Calculated properties

Ni₂CoMn in Pmm2, no. 25 by PET-OMat-S (machine-learned potential) → bulk modulus 153 GPa
Zn₄SSe₂Te in P3m1, no. 156 by DFT (PBEsol) → bulk modulus 62 GPa